DFT results

ωB97M-V/SMD//B3LYP-D4 run on splitting of the Si–Br bond in Si(SiH3)3–Br (a cluster mimicking Si after halogen-based etching) by molecular water under aqueous conditions, 6 further explicit waters, in pure water, associative path (remark: this method missed its lab check) finished: G_rel of the reactant complex (RC) at 25 °C, with the infinitely separated reactants set to zero = 22.7 kJ/mol, free energy ΔG of the reaction intermediate referenced to infinitely separated reactants (adduct, 25 °C) = 6.1 kJ/mol, Gibbs free energy ΔG at 25 °C of the second transition state, in which the Si–Br bond breaks and H is transferred, referenced to infinitely separated reactants = 6.2 kJ/mol, relative free energy of the product complex (PC) at 25 °C, with the sum of the isolated reactants set to zero = -8.9 kJ/mol
r²SCAN-D4/SMD//B3LYP-D4 run on Mo–N bond cleavage in MoO2(OH)-NHMoO2OH (a cluster model of an oxidized molybdenum nitride surface) by H3PO4 in aqueous solution, 3 further explicit waters, etchant at 1 mol/L, a path on which the metal first binds the new group (remark: this method missed its lab check; includes the metal's uptake of water; the metal may hold too few waters; forms with a further bridge, which can be much lower, were left out) finished: G_rel of the reactant complex (RC) at 25 °C, with the infinitely separated reactants set to zero = -16.8 kJ/mol, ΔG of TS1 for Mo-O bond formation at 25 °C with respect to the separate reactants = -8.6 kJ/mol, G_rel of the 1st intermediate (intact bond, new metal-bound group other than H2O, T = 25 °C, referenced to separated reactants) = -20.6 kJ/mol, ΔG(separated reactants → Int2) at 25 °C, with the bond still intact and a new ligand other than water on the metal = -50.2 kJ/mol, relative free energy of the product complex (PC) at 25 °C, with the sum of the isolated reactants set to zero = -83.0 kJ/mol
ωB97M-V/SMD//B3LYP-D4 run on Si–N bond cleavage by OH⁻ at SiF2-NH in the SiF2NH(SiH2NH) ring (silicon nitride cluster model) in aqueous solution, 3 further explicit waters, etchant at 1 mol/L, associative path (remark: this method missed its lab check) finished: G_rel of the reactant complex (RC) at 25 °C, with the infinitely separated reactants set to zero = 36.6 kJ/mol, relative Gibbs energy of TS1 (Si-O bond forming and H transfer, 25 °C, separated reactants taken as zero) = 36.7 kJ/mol, free energy ΔG of the reaction intermediate referenced to infinitely separated reactants (adduct, 25 °C) = -52.9 kJ/mol, ΔG(separated reactants → TS2) for Si–N bond cleavage with 2 transfers of H at 25 °C = -46.2 kJ/mol, relative free energy of the product complex (PC) at 25 °C, with the sum of the isolated reactants set to zero = -157.9 kJ/mol
ωB97M-V/C-PCM//B3LYP-D4 run on cleavage of the Si–Br bond in the Si(SiH3)3–Br cluster model of halogen-etched silicon by OH⁻ in aqueous solution, no further explicit waters, etchant at 1 mol/L, direct path with no adduct (remark: this method missed its lab check; with so few waters the separated reactants lie too high, so the etchant seems too reactive) finished: G_rel of the reactant complex (RC) at 25 °C, with the infinitely separated reactants set to zero = 20.3 kJ/mol, relative free energy of the product complex (PC) at 25 °C, with the sum of the isolated reactants set to zero = -186.0 kJ/mol
r²SCAN-D4/SMD//B3LYP-D4 run on aqueous cleavage of the Ga-O bond of Ga(OH)2(H2O)-OZn(OH)(H2O)2 (a cluster model of an oxide of In, Ga, Zn or Sn, such as IGZO or ITO) by acid hydrolysis with H3O⁺, 3 further explicit waters, etchant at 1 mol/L, hydrolysis (remark: this method missed its lab check; includes the metal's uptake of water; the metal may hold too few waters; forms with a further bridge, which can be much lower, were left out) finished: G_rel of the reactant complex (RC) at 25 °C, with the infinitely separated reactants set to zero = -59.2 kJ/mol, free energy of the activated complex relative to the isolated reactants, new Ga-O bond forming as an old Ga-O bond breaks with H transfer, 25 °C = 4.3 kJ/mol, relative free energy of the product complex (PC) at 25 °C, with the sum of the isolated reactants set to zero = -47.5 kJ/mol